DFT results

Si-Si bond breaking in Si(OH)F-Si by HF/H₃O⁺ in water, edge site, ten-atom Si cage with H termination, (100)-face cluster model, associative mechanism, not the lowest pathway located, 3 additional explicit waters, preformed etchant complex at 1 mol/L by r2SCAN-D4/SMD//B3LYP-D4 (remark: this method missed its lab check) => Gibbs free energy barrier at 25 °C (largest rise from the reactants or any preceding minimum) 92.2 kJ/mol
wet-etch reaction in which liquid water breaks the Si-Si bond of silicon modeled as a Si(OH)₃-SiF₃ cluster, associative mechanism in pure water, 3 extra explicit H2O, alternative to the lowest-energy path found by ωB97M-V/C-PCM//B3LYP-D4 (remark: this method missed its lab check) => Gibbs free energy barrier at 25 °C (largest rise from the reactants or any preceding minimum) 64.9 kJ/mol